First-principles data

At the r2SCAN on HSE06 geometries level, the Ta_{Hf}–Sr_{Hf} complex in o-HfO2 (Pca21, no. 29) (charge 0, spin 1/2, about C1 symmetry, nucleus: Sr with 8 O at 2.31 to 3.05 Å, part of the defect, 2.32 Å from the atom with the most spin) (remark: this charge is never the stable one; the electron may be partly the host's own; the isotropic part lacks core polarization) shows an isotropic ⁸⁷Sr hyperfine coupling a of -24.2 MHz and an axial ⁸⁷Sr hyperfine coupling b (A∥ = a + 2b) of -7.21 MHz.
According to r2SCAN+rVV10, the reaction Ga-O-H* + GaMe3 → Ga-O-GaMe2* + CH4 (next cycle's ligand exchange; following O-H* + GaMe3 → O-GaMe2* + CH4 and then O-GaMe2* + H2O → O-GaMe(OH)* + CH4 and then O-GaMe(OH)* + H2O → O-Ga(OH)2* + CH4; the grafted Ga is bonded to one O and one OH of the surface) on OH-terminated α-cristobalite SiO2(101) with 4.9 OH nm⁻² as single silanols (1.63 nm² cell) (remark: the starting surface has a lower form; charges from the smooth valence density) has a Bader charge of the reacting O atom at the transition state of -1.27 e, a Bader charge of the reacting H atom at the transition state of 0.47 e, a Bader charge of the reacting Ga atom at the transition state of 1.37 e and a Bader charge of the reacting C atom at the transition state of -0.46 e.
At the ωB97M-V//r2SCAN+rVV10 level, SiMe3Cl adsorbed on Ge(111), with one H on each top Ge atom (coverage 0.80 per nm², intact) (remark: not checked against measurements) shows an adsorption energy (negative if bound) of -0.35 eV.
According to r²SCAN, a Ga atom (bonded to 5 O; 3.65 Å from the defect) at interstitial H (charge -1; as H on metal; nearest metals In at 1.8 Å, In at 2.1 Å, Ga at 2.7 Å, In at 3.2 Å and Ga at 3.4 Å) in amorphous indium-gallium oxide (1:1 In:Ga) (remark: such values missed their lab check; a learned potential made the glass; usually not the lowest form at this charge; includes a lasting rearrangement of the glass) has a quadrupole coupling C_Q of ⁷¹Ga of -11.0 MHz and a field-gradient asymmetry η of 0.63.